Computed values

compound	system	theory	remark	shortest Mo–H distance between the molecule and an inhibitor (Mo in the molecule, H in the inhibitor) [angstrom]	precursor Mo height above the top non-hydrogen atom of the undisturbed layer [angstrom]	Q<sub>Bader</sub>(adsorbate) [e]
bare Mo(110) slab	MoCl5 adsorbed on a full inhibitor layer of methanethiol (bound by MeSH → CH3S* + ½ H2; 7.8 per nm²), cell footprint 1.54 nm²	r²SCAN+rVV10	the adsorbed precursor is ionized, so this holds only at about one per cell	2.66	3.1	-0.97
bare W(110) slab	MoOF4 adsorbed on a full inhibitor layer of acetylacetone (enol) (bound by Hacac → C5H7O2* + ½ H2; 2.7 per nm²), cell footprint 1.48 nm²	r²SCAN+rVV10	the adsorbed precursor is ionized, so this holds only at about one per cell	2.81	2.3	-0.65
amorphous Al<sub>2</sub>O<sub>3</sub> surface bearing 7.2 OH groups per nm²	Mo(C6H6)2 adsorbed on a full inhibitor layer of acetylacetone (enol) (bound by Hacac + OH* → C5H7O2* + H2O; 3.6 per nm²), less one molecule per cell,, cell footprint 1.11 nm²	r²SCAN+rVV10	one patch of a glass that a learned potential made; the slab has a lower form	3.25	2.0	0.01
amorphous WO3 with 4.1 OH per nm² (a model of tungsten's native oxide)	MoO2Cl2 adsorbed on a full inhibitor layer of (dimethylamino)trimethylsilane (bound by SiMe3(NMe2) + H* → SiC3H9* + C2H7N; 2.7 per nm²), 1.46 nm² cell	r²SCAN+rVV10	one patch of a glass that a learned potential made	3.17	0.6	-0.01
bare TiSi<sub>2</sub> (C54) (001)	MoO2Cl2 adsorbed on a full inhibitor layer of butanethiol (bound by BuSH → C4H9S* + H*; 5.1 per nm²), cell footprint 1.57 nm²	r²SCAN+rVV10	the slab has a lower form	3.03	1.2	-0.38
bare TiN(100)	MoCl5 adsorbed on a full inhibitor layer of butyltrihydroxysilane (bound by Si(nBu)(OH)3 → SiC4H11O3* + ½ H2; 5.6 per nm²), 1.78 nm² cell	r²SCAN+rVV10	the adsorbed precursor is ionized, so this holds only at about one per cell	2.98	3.2	-0.49